Calculated properties

- W at the Σ5(001) twist GB in fcc Ir, Ir-site substitution, solute areal density 1.35 nm⁻²: PBEsol+SOC + Landauer transport (remark: the same calculation in r2SCAN missed its lab check on pure metals' clean boundaries; may not be converged) change in specific resistance relative to the clean grain boundary 0.058 fΩ m², specific resistance (resistance × area) 0.669 fΩ m², average reflection probability R 56.3 %, Landauer–Büttiker conductance per unit area 0.8408 ×10¹⁵ S/m²